## C₆Hf₇N₂Ta (Cm), neutral Hf vacancy (VHf) (site 1 of 7), 48-atom cell, μi = μi(pure element)
r²SCAN results
formation energy: 5.79 eV

## LaSeTeTl (R3m)
GGA-PBEsol results
elastic constant C13: 26.02 GPa
elastic constant C33: 49.24 GPa
elastic constant C44: 25.01 GPa
Poisson's ratio (Hill average): 0.275
longitudinal speed of sound in a polycrystal: 2.954 km/s
transverse speed of sound in a polycrystal: 1.646 km/s

## ordered Sn₀.₂Ge₀.₈Te (Cm)
rev-vdW-DF2 results
hole mass (harmonic mean over directions): 0.059 m_e

## BaCd₂Cs₂Se₄ (C2/m), (010)-oriented surface, 6.7 Å thin film
HISS+SOC results
ionization potential: 4.00 eV

## InGa3S4 (R3m), Zn substituting for Ga (site 1 of 3), 1 in 12
r²SCAN+D3(BJ) results
substitution energy: 0.87 eV

## Hf₃S₄Te₂ (C2/m), Bi dopant on a Hf site (BiHf) (5-fold site), 1/9 substitution
rVV10 results
substitution energy: 3.55 eV

## Ga₂SbZr₅ (Fmmm), neutral Ga vacancy (VGa), 32-site supercell
r²SCAN results
density of states within about 0.4 eV of the Fermi level: 1.013 states/eV per atom

## RhCoAl2 (Fm-3m), (110) surface, 12.3 Å film
SevenNet-l3i5 (machine-learned potential) results
surface energy: 1.66 J/m²

## CuF₆Sb (Fm3̄m), Ge dopant on a Sb site (GeSb), 1/4 substitution
GGA-PBEsol results
density of states within about 0.4 eV of the Fermi level: 0.298 states/eV per atom
spin polarisation near the Fermi level: -55.46 %
net spin moment of the cell: 1.036 μB
largest spin moment on one atom: 0.306 μB

## Ga2TeS (P63mc), sheet, 2 layers
HISS+SOC results
theoretical band gap: 1.20 eV

## ordered Nb₂MoSi₁.₅Ge₀.₅ (Amm2)
PET-OMat-S (machine-learned potential) results
transverse speed of sound in a polycrystal: 3.704 km/s
elastic Debye temperature: 489.2 K

## CaGeSr (P31m), Na dopant on a Sr site (NaSr), 1/9 substitution
r²SCAN+rVV10 results
substitution energy: 1.16 eV

## Bi₂NaO₆Sc (R3), neutral O self-interstitial (Oᵢ), 30-atom cell, μi = μi(pure element)
HSE results
formation energy: 1.06 eV

## Ba₃GaGe₆Pd₃Si₂ (Fmm2)
r²SCAN results
mean distance from Ga to its 5 nearest neighbours: 2.755 Å

## Sc2Te, (100) film, about 8 Å thick, with Hf for the outermost Sc
HSE results
work function: 3.74 eV

## Ti8Ta2Al4C5Cl (Cm), far pair
HSE results
remark: doubtful: it includes the strain energy of another functional's geometry
interaction energy of the pair (negative for attraction): 0.332 eV